DFT results

We ran BLYP on L12 TiRh3 (under +5.4% shear between [110] and [001]) and found that its density of states within about 0.2 eV of the Fermi level is 0.938 states/eV per atom and its mean Fermi velocity is 4.017 10⁵ m/s.
When CaCoPdGe2 (space group I-4m2) is calculated with HSE06, the volume is 18.3 Å³/atom.
When Sc2PdCu (space group Fm-3m) is calculated with HSE06, the volume is 17.7 Å³/atom.
We ran r²SCAN on LiNbO3-type MgTiO3 (space group R3c) (uniaxially strained by +2.25% along [1-100]) and found that its hole mass (harmonic mean over directions) is 2.111 m_e, its energy relative to the unstrained cell is 3.938 meV/atom and its uniaxial stress, positive in tension is 5.411 GPa.
We ran PBEsol+SOC on VMnFeMg (space group F-43m) (remark: doubtful) and found that its density of states within about 0.4 eV of the Fermi level is 1.026 states/eV per atom, its largest spin moment on one atom is 3.002 μB and its largest orbital moment on one atom, in size is 0.082 μB.
When La4Rh4InPb (space group C2/m) is calculated with r²SCAN, the density is 9.003 g/cm³, the mean distance to the nearest neighbour is 2.798 Å, the lattice constant a is 9.588 Å, the lattice constant b is 6.067 Å, the lattice constant c is 8.177 Å and the β of the conventional cell is 90.64 °.
When FeN3O3Br (space group P63mc) is calculated with rVV10, the theoretical band gap is 1.22 eV.
When HfCr4In3 (space group P4/mmm) is calculated with PBEsol, the net magnetic moment is 1.26 μB/atom.
When WTiO4 (space group Pnna) is calculated with PBEsol, the volume is 9.7 Å³/atom.
When CoNiP (space group P4/nmm) (biaxial ε_∥ = +3%, (100) plane) is calculated with LDA (remark: doubtful: the average over energy may be far from the value at the Fermi level itself, and can even change the other way), the density of states within about 0.2 eV of the Fermi level is 0.247 states/eV per atom.
When RuIr (space group Pmma) is calculated with BEEF-vdW, the formation energy is -0.05 eV/atom.
When Ga2In2As3Sb (space group P3m1) is calculated with AM05, the theoretical band gap is 0.00 eV.